DFT results

Formula & Space group & Case & Theory & Remark & Result & measured \\
\hline
Ba6Au2Al & No. 69 & - & PET-OMAD-S (machine-learned potential) & - & volume 40.3 Å³/atom & - \\
Cr3Si & Pm-3n & As substituting for Cr, 1 in 24 & HSE & - & density of states within about 0.4 eV of the Fermi level 0.486 states/eV per atom & - \\
Pt3NiCuAl7 & No. 38 & neutral platinum vacancy (V_Pt) (next to 7 Al and 1 Ni), 24-atom simulation cell, with respect to the elemental phases & GGA-PBEsol & - & formation energy 3.45 eV & - \\
Al8C3N4 & No. 166 & oxygen atom occupying a nitrogen lattice site (O_N) (site 2 of 2), substitution level 1/12 & r²SCAN & - & density of states within about 0.4 eV of the Fermi level 0.090 states/eV per atom & - \\
RhIn2 & Fm-3m & (311) surface, 11.4 Å film & r²SCAN & - & work function 4.12 eV & - \\
La2BiO2 & No. 139 & fluorine atom occupying an oxygen lattice site (F_O), substitution level 1/10 & HSE & - & substitution energy -0.58 eV & - \\
AgBC4N4 & P-43m & Ir substituting for Ag, 1 in 4 & HSE & - & theoretical widest gap near the Fermi level 3.908 eV; theoretical gap between filled and empty levels 3.908 eV & - \\
In3AlAs4 & No. 8 & neutral indium-on-arsenic antisite (In_As) (site 4 of 8), supercell size: 48 atoms & HSE & doubtful & net spin moment of the cell 0.500 μB; largest spin moment on one atom 0.072 μB & - \\
MgHg2Se2S & No. 1 & - & r²SCAN & - & transverse speed of sound in a polycrystal 1.556 km/s; elastic Debye temperature 173.6 K & - \\
(010) La2Fe2Al2C surface & No. 12 & t_film = 4.2 Å & HISS+SOC & - & theoretical band gap 0.00 eV & - \\
TaTiMoAl8Ni & P3m1 & - & r²SCAN & - & volume 14.9 Å³/atom & - \\
(110) Ag8Zn2Ga surface & No. 12 & t_film = 7.8 Å & HSE & - & work function 4.09 eV & - \\
AuZn2Ga & - & (110) surface slab, thickness ~7 Å, Hf replacing the outermost Au atoms & r²SCAN & - & work function 3.68 eV & - \\
CdMn2Br6 & No. 12 & - & N12 & - & mean electron effective mass 1.88 m_e & - \\
(010) CuAlSTe surface & No. 9 & t_film = 4.0 Å & HSE03 & - & electron affinity 2.95 eV & - \\
PtSeTe & No. 12 & antimony atom occupying a selenium lattice site (Sb_Se) (site 2 of 2), substitution level 1/12 & rVV10 & - & density of states within about 0.4 eV of the Fermi level 0.355 states/eV per atom & - \\
ZnCdGe2O6 & R3 & - & SevenNet-l3i5+D3(BJ) (machine-learned potential) & - & volume 10.3 Å³/atom & - \\
iron(III) vanadate (FeVO4) & No. 119 & nitrogen atom occupying an oxygen lattice site (N_O), substitution level 1/16 & GGA-PBEsol & - & net spin moment of the cell 1 μB; largest spin moment on one atom 3.484 μB & - \\
(11-20) Ga2PSb surface & No. 156 & t_film = 6.1 Å & HSE12+SOC & - & electron affinity 4.25 eV & - \\
Mo3Se4 & R-3 & - & MS0 & - & theoretical widest gap near the Fermi level 1.279 eV; theoretical gap between filled and empty levels 0.043 eV & band gap = 0 eV (Chevrel phase, a metal, no gap) \\
B20 RuGe & P213 & - & PBEsol+DMFT & - & largest lasting moment of a d shell in the paramagnet 0.092 μB; largest instantaneous moment of a d shell 1.448 μB & - \\
MgPd5Te & No. 123 & neutral tellurium vacancy (V_Te), supercell size: 28 atoms & HSE & - & density of states within about 0.4 eV of the Fermi level 0.320 states/eV per atom & - \\
Y2MnPt3Al4 & No. 115 & neutral aluminum vacancy (V_Al) (site 2 of 3), 30-atom simulation cell, with respect to the elemental phases & MACE-MPA-0 (machine-learned potential) & - & formation energy 2.19 eV & - \\
InGa5PAs5 & No. 6 & neutral gallium vacancy (V_Ga) (site 3 of 5), 24-atom simulation cell, with respect to the elemental phases & rev-vdW-DF2 & doubtful: it includes the strain energy of another functional's geometry & formation energy 2.87 eV & - \\